Computed values

the aqueous equilibrium [WO(O2)2(H2O)2] + H2O2 ⇌ [WO(HO2)(H2O2)(O2)(OH)] + H2O, ligand, in any protonation state: peroxide; ωB97M-V/SMD//B3LYP-D4 with no outer waters (remark: not checked against measurements, and ωB97M-V/SMD's mean absolute error on binding constants is 8.1 log units); common logarithm of the reaction equilibrium constant at 25 °C: -5.6; standard reaction free energy ΔG° at 25 °C: 32.0 kJ/mol
CN(ads) → C(ads) + N(ads) over Al-terminated Al3Ti (110); rev-vdW-DF2; C-N bond length in the transition state (breaking bond): 2.02 Å; absolute value of the transition-state imaginary frequency, frozen slab: 359 cm⁻¹; Q_ads^TS (Bader, net): -3.56 e; ZPE correction to the forward barrier: -0.04 eV
gaseous MoCl4(NH2), name: amidotetrachloromolybdenum; ωB97X-D3(BJ); minimum Mo–Cl distance between central atom and ligand: 2.234 Å; longest centre–ligand distance r_max(Mo–Cl): 2.299 Å; Mo-N internuclear distance: 1.864 Å; smallest angle between two Mo–Cl bonds at the same Mo atom: 91 °; largest angle subtended at Mo by two Cl atoms: 174 °; smallest Cl–Mo–N valence angle: 87 °
NiCl2 (bulk) in R-3m, etch reaction NiCl2(s) + HBr(g) → NiClBr(g) + HCl(g); RPBE//r2SCAN+rVV10 (remark: only r2SCAN+rVV10 has a lab check's verdict); ΔE_rxn per atom removed (overall reaction): 0.72 eV
gaseous Hmmp, name: 1-methoxy-2-methyl-2-propanol; PBE0-D3(BJ)//ωB97X-D3(BJ); vertical ionization energy: 9.61 eV; adiabatic IP: 8.55 eV
amorphous InGaZnO_x (In/Ga/Zn molar ratio 1/2/1), Zn atom (neighbours O at 1.89, 1.95 and 1.97 Å; nearest metal Ga at 2.85 Å; 1.75 Å from the defect) at an O vacancy (charge +1; the missing O was bonded to 2 Ga and 1 Zn; nearest metals Zn at 1.8 Å, Ga at 1.8 Å, Ga at 2.9 Å, Ga at 3.2 Å and Ga at 3.2 Å); LAK on r2SCAN geometries (remark: a learned potential made the glass; this form is never the stable one in HSE06); local s spin magnetization inside the PAW sphere: 0.018 electrons; p-orbital spin population in the atom's PAW sphere: 0.035 electrons; d spin density integrated over the atom's PAW sphere: 0.019 electrons
F on O's site in amorphous In-Ga-Zn oxide (In:Ga:Zn = 2:1:3), at an O site originally bonded to Zn at 1.98 Å, Zn at 2.02 Å, In at 2.07 Å, In at 2.23 Å, Fermi level at the conduction band minimum, against ½F2 and ½O2; DD-PBE0 (remark: a learned potential made the glass; not checked against measurements; one site in one model); E^f (q = +1): -0.43 eV
alpha-Al2O3 in R-3c, No. 167, O-site N (N_O), charge +2, spin 1/2, about C1 symmetry, nucleus: Al with 6 O at 1.84 to 2.04 Å, 2.88 Å from the atom with the most spin; HSE06; ²⁷Al nuclear quadrupole coupling constant (NQCC): 6.28 MHz; quadrupole asymmetry parameter: 0.44; net spin within the atom's Voronoi cell: 0.008 electrons; integrated s spin density inside the atomic PAW sphere: 0.002 electrons; p-orbital spin population in the atom's PAW sphere: 0.003 electrons; d-projected spin magnetization within the atom's PAW sphere: 0.002 electrons